Simulation summary

crystal & symmetry & system & method & computed band gap E$_{g}$ [eV] \\
\hline
cobalt distannide & Fm$\bar{3}$m & -0.5% biaxial strain in the (001) plane & optB88-vdW & 0.00 \\
Ag2CuSn & P4/mmm & - & r2SCAN+SOC & 0.00 \\